Calculated properties

SiI2OH* on Si-terminated Mo3Si(110) was studied in rev-vdW-DF2, where its net Bader charge on the adsorbate equals -0.33 e, its work function change on adsorption (one adsorbate per 1.35 nm²) equals -0.25 eV and its highest harmonic wavenumber of the adsorbate equals 3715 cm-1.

CH3C(CH)N adsorbed on Mo(110) was studied in rev-vdW-DF2, where its net Bader charge on the adsorbate equals -1.37 e, its work function change on adsorption (one adsorbate per 1.12 nm²) equals -0.42 eV and its highest harmonic wavenumber of the adsorbate equals 3035 cm-1.